{"formula": "CuPtAsS2", "sg": "Cmc21", "case": "r2SCAN structure, axes a < c < b", "xc": "PBEsol + Boltzmann transport with a constant mean free path", "remark": "the same calculation in r2SCAN missed its lab check; its Fermi surface is small, so slight doping could change this greatly; it has a gap, or nearly one, in some functional, so may be no metal", "ordinary Hall coefficient R_0 at 295 K in a weak field parallel to a (negative for electron-like carriers) [×10⁻¹⁰ m³/C]": -184, "ordinary low-field Hall coefficient R_H for B ∥ b at 295 K (negative for electrons) [×10⁻¹⁰ m³/C]": -85.4, "295 K low-field ordinary Hall coefficient (B along c, electrons negative, holes positive) [×10⁻¹⁰ m³/C]": -49.5, "orientationally averaged weak-field ordinary Hall coefficient at 295 K [×10⁻¹⁰ m³/C]": -106}
{"formula": "LaNi2Si", "sg": "R-3m", "case": "r²SCAN geometry", "xc": "PBEsol + Boltzmann transport with a constant mean free path", "remark": "the same calculation in r2SCAN missed its lab check; so anisotropic that a polycrystal's value can lie far from the mean", "ordinary Hall coefficient R_0 at 295 K in a weak field parallel to a (negative for electron-like carriers) [×10⁻¹⁰ m³/C]": 0.584, "295 K low-field ordinary Hall coefficient (B along c, electrons negative, holes positive) [×10⁻¹⁰ m³/C]": 2.50, "orientationally averaged weak-field ordinary Hall coefficient at 295 K [×10⁻¹⁰ m³/C]": 1.22}
{"formula": "PdSiY", "sg": "Pmmn", "case": "geometry optimized at the r²SCAN level, axis convention a < c < b", "xc": "HSE06 + Boltzmann transport with a constant relaxation time", "remark": "the same calculation in r2SCAN missed its lab check on Hall coefficients for a constant mean free path; a component's sign depends on the scattering that is assumed; so anisotropic that a polycrystal's value can lie far from the mean", "ordinary Hall coefficient R_0 at 295 K in a weak field parallel to a (negative for electron-like carriers) [×10⁻¹⁰ m³/C]": 4.42, "ordinary low-field Hall coefficient R_H for B ∥ b at 295 K (negative for electrons) [×10⁻¹⁰ m³/C]": 13.8, "295 K low-field ordinary Hall coefficient (B along c, electrons negative, holes positive) [×10⁻¹⁰ m³/C]": 3.54, "orientationally averaged weak-field ordinary Hall coefficient at 295 K [×10⁻¹⁰ m³/C]": 7.27}
{"formula": "L12 In3Y", "case": "r²SCAN geometry", "xc": "PBEsol + Boltzmann transport with a constant mean free path", "remark": "the same calculation in r2SCAN missed its lab check", "ordinary R_H at 295 K (low-field limit, negative if electron-like) [×10⁻¹⁰ m³/C]": -0.209}
{"formula": "Al3Cu2", "sg": "P-3m1", "case": "r²SCAN geometry", "xc": "r2SCAN + Boltzmann transport with a constant mean free path", "remark": "this method missed its lab check", "ordinary Hall coefficient R_0 at 295 K in a weak field parallel to a (negative for electron-like carriers) [×10⁻¹⁰ m³/C]": 3.01, "295 K low-field ordinary Hall coefficient (B along c, electrons negative, holes positive) [×10⁻¹⁰ m³/C]": 2.21, "orientationally averaged weak-field ordinary Hall coefficient at 295 K [×10⁻¹⁰ m³/C]": 2.74}
{"formula": "Hf2Ni2Sn", "sg": "P4_2/mnm", "case": "r²SCAN geometry", "xc": "PBEsol + Boltzmann transport with a constant mean free path", "remark": "the same calculation in r2SCAN missed its lab check; the mean Hall coefficient's sign depends on the scattering that is assumed", "ordinary Hall coefficient R_0 at 295 K in a weak field parallel to a (negative for electron-like carriers) [×10⁻¹⁰ m³/C]": -6.51, "295 K low-field ordinary Hall coefficient (B along c, electrons negative, holes positive) [×10⁻¹⁰ m³/C]": 9.36, "orientationally averaged weak-field ordinary Hall coefficient at 295 K [×10⁻¹⁰ m³/C]": -1.22}
{"formula": "AlNiZr", "sg": "P-62m", "case": "r²SCAN geometry", "xc": "r2SCAN + Boltzmann transport with a constant relaxation time", "remark": "this method missed its lab check on Hall coefficients for a constant mean free path; so anisotropic that a polycrystal's value can lie far from the mean", "ordinary Hall coefficient R_0 at 295 K in a weak field parallel to a (negative for electron-like carriers) [×10⁻¹⁰ m³/C]": -2.21, "295 K low-field ordinary Hall coefficient (B along c, electrons negative, holes positive) [×10⁻¹⁰ m³/C]": 48.5, "orientationally averaged weak-field ordinary Hall coefficient at 295 K [×10⁻¹⁰ m³/C]": 14.7}
{"formula": "Pd5SeZn", "sg": "P4/mmm", "case": "r²SCAN geometry", "xc": "PBEsol + Boltzmann transport with a constant mean free path", "remark": "the same calculation in r2SCAN missed its lab check; a component's sign depends on the scattering that is assumed", "ordinary Hall coefficient R_0 at 295 K in a weak field parallel to a (negative for electron-like carriers) [×10⁻¹⁰ m³/C]": 4.68, "295 K low-field ordinary Hall coefficient (B along c, electrons negative, holes positive) [×10⁻¹⁰ m³/C]": 1.61, "orientationally averaged weak-field ordinary Hall coefficient at 295 K [×10⁻¹⁰ m³/C]": 3.65}
{"formula": "B2NiW2", "sg": "Immm", "case": "structure optimized with r2SCAN, axes chosen so that c > b > a", "xc": "LAK + Boltzmann transport with a constant relaxation time", "remark": "the same calculation in r2SCAN missed its lab check on Hall coefficients for a constant mean free path", "ordinary Hall coefficient R_0 at 295 K in a weak field parallel to a (negative for electron-like carriers) [×10⁻¹⁰ m³/C]": 8.87, "ordinary low-field Hall coefficient R_H for B ∥ b at 295 K (negative for electrons) [×10⁻¹⁰ m³/C]": -5.06, "295 K low-field ordinary Hall coefficient (B along c, electrons negative, holes positive) [×10⁻¹⁰ m³/C]": 6.04, "orientationally averaged weak-field ordinary Hall coefficient at 295 K [×10⁻¹⁰ m³/C]": 3.28}
{"formula": "NbRh3", "sg": "P63/mmc", "case": "r2SCAN structure", "xc": "LAK + Boltzmann transport with a constant mean free path", "remark": "the same calculation in r2SCAN missed its lab check; may not be converged", "ordinary Hall coefficient R_0 at 295 K in a weak field parallel to a (negative for electron-like carriers) [×10⁻¹⁰ m³/C]": 1.22, "295 K low-field ordinary Hall coefficient (B along c, electrons negative, holes positive) [×10⁻¹⁰ m³/C]": 3.02, "orientationally averaged weak-field ordinary Hall coefficient at 295 K [×10⁻¹⁰ m³/C]": 1.82}
{"formula": "AlNi2Sc", "sg": "Fm-3m", "case": "r²SCAN geometry", "xc": "HSE06 + Boltzmann transport with a constant mean free path", "remark": "the same calculation in r2SCAN missed its lab check", "ordinary R_H at 295 K (low-field limit, negative if electron-like) [×10⁻¹⁰ m³/C]": 1.42}
{"formula": "antiperovskite Sc3InN", "sg": "Pm-3m", "case": "r2SCAN structure", "xc": "LAK + Boltzmann transport with a constant mean free path", "remark": "the same calculation in r2SCAN missed its lab check", "ordinary R_H at 295 K (low-field limit, negative if electron-like) [×10⁻¹⁰ m³/C]": -4.06}
{"formula": "ClHLu", "sg": "R-3m", "case": "r²SCAN geometry", "xc": "r2SCAN with spin–orbit coupling + Boltzmann transport with a constant mean free path", "remark": "the same calculation in r2SCAN missed its lab check; without dispersion, so weakly bound layers or chains may lie too far apart; a component's sign depends on the scattering that is assumed; so anisotropic that a polycrystal's value can lie far from the mean; numerically unsure, as it hardly conducts in one direction", "ordinary Hall coefficient R_0 at 295 K in a weak field parallel to a (negative for electron-like carriers) [×10⁻¹⁰ m³/C]": -81.2, "295 K low-field ordinary Hall coefficient (B along c, electrons negative, holes positive) [×10⁻¹⁰ m³/C]": -26.7, "orientationally averaged weak-field ordinary Hall coefficient at 295 K [×10⁻¹⁰ m³/C]": -63.0}
{"formula": "TaOsTe4", "sg": "Pmn21", "case": "r2SCAN structure, axes a < b < c", "xc": "PBEsol + Boltzmann transport with a constant mean free path", "remark": "the same calculation in r2SCAN missed its lab check; without dispersion, so weakly bound layers or chains may lie too far apart; so anisotropic that a polycrystal's value can lie far from the mean", "ordinary Hall coefficient R_0 at 295 K in a weak field parallel to a (negative for electron-like carriers) [×10⁻¹⁰ m³/C]": 30.3, "ordinary low-field Hall coefficient R_H for B ∥ b at 295 K (negative for electrons) [×10⁻¹⁰ m³/C]": 10.1, "295 K low-field ordinary Hall coefficient (B along c, electrons negative, holes positive) [×10⁻¹⁰ m³/C]": 4.92, "orientationally averaged weak-field ordinary Hall coefficient at 295 K [×10⁻¹⁰ m³/C]": 15.1}
{"formula": "Na", "sg": "Im-3m", "case": "r²SCAN geometry", "xc": "PBEsol + Boltzmann transport with a constant relaxation time", "remark": "the same calculation in r2SCAN missed its lab check on Hall coefficients for a constant mean free path", "ordinary R_H at 295 K (low-field limit, negative if electron-like) [×10⁻¹⁰ m³/C]": -2.35}
{"formula": "Ga5Lu3Ni", "sg": "P-62m", "case": "r²SCAN geometry", "xc": "r2SCAN with spin–orbit coupling + Boltzmann transport with a constant mean free path", "remark": "the same calculation in r2SCAN missed its lab check; the mean Hall coefficient's sign depends on the scattering that is assumed", "ordinary Hall coefficient R_0 at 295 K in a weak field parallel to a (negative for electron-like carriers) [×10⁻¹⁰ m³/C]": 0.113, "295 K low-field ordinary Hall coefficient (B along c, electrons negative, holes positive) [×10⁻¹⁰ m³/C]": -5.06, "orientationally averaged weak-field ordinary Hall coefficient at 295 K [×10⁻¹⁰ m³/C]": -1.61}